Cd4SSeTe2 (space group P3m1) / PBEsol+D3(BJ) / C33 83.97 GPa / C44 10.38 GPa / ν_VRH 0.403 / polycrystalline P-wave velocity 3.517 km/s / transverse elastic wave velocity in the polycrystal 1.421 km/s / Debye temperature (elastic) 156.2 K
AgHg2InS4 (space group Cm) / HISS+SOC / average electron effective mass 0.13 m₀
AuTiZr2 (space group P4/mmm), +1.6% biaxial strain parallel to (100), zero out-of-plane strain / PBEsol / lowest q = 0 optical phonon frequency ν_opt (minus sign if imaginary) 85.10 cm⁻¹
weberite-type La3O7Ta, -0.5% uniaxial strain parallel to [100] / PBEsol (remark: without LO-TO splitting) / highest phonon wavenumber at q = 0 (without LO–TO splitting) 839 cm⁻¹